Calculated properties

Q: What does DFT-r2SCAN give for crystalline ZrAlC2 on amorphous ZrO2 with 7 O/nm² between them (remark: a learned potential made the glass)?
A: The vacuum work function of the electrode cleaved from the insulator is 5.544 eV.